First-principles data

ordered FeGe0.5Si0.5 (space group P4/mmm, tetragonal) was studied in PBEsol+DMFT, where its maximum PM-phase persistent d-shell moment equals 0.123 Bohr magnetons, its maximum short-time (τ = 0) d-shell moment equals 1.610 Bohr magnetons and its quasiparticle mass renormalization equals 1.266. Within r2SCAN meta-GGA, a neutral vacant Co site in ScRhCoIn (space group F-43m, cubic) (32-atom supercell) is found to have an average nearest-neighbor outward relaxation at the defect site of -0.029 Å and a displacement d_max of the most displaced host atom of 0.045 Å. ordered Sn0.5Ge0.5Te (space group R3m, rhombohedral) was studied in HSE06 hybrid DFT, where its calculated band gap equals 0.29 eV. A neutral vacant Pt site (site 4 of 4) in Mn2Pt9Sn (space group P4/mmm, tetragonal) (24-atom supercell) was studied in DFT-LDA, where its N(E) within ~0.4 eV of EF equals 0.745 states/eV per atom, its near-EF spin polarization equals 29.44 %, its net spin magnetization integrated over the cell equals 16.25 Bohr magnetons and its maximum local spin moment equals 3.616 Bohr magnetons. Within r2SCAN+D4, the (010) face of Zn3SeTe2 (space group Cc, monoclinic) (6.3-Å-thick slab) is found to have an E_vac − E_CBM of 3.52 eV. Within HSE06 hybrid DFT, the (001) face of MgRuO4 (space group P2/c, monoclinic) (10.1-Å-thick slab) (remark: doubtful) is found to have a calculated direct gap Eg,dir of 0.609 eV. Within HSE06 hybrid DFT, the (100) face of CsAc2F7 (space group Cmmm, orthorhombic) (11.6-Å-thick slab) is found to have an IP of 8.76 eV. A S atom occupying a Se lattice site (site 3 of 3) in Sc6BSe5 (space group C2/m, monoclinic) (sublattice concentration 1/15) was studied in HSE06 hybrid DFT, where its ΔE_sub equals -0.36 eV.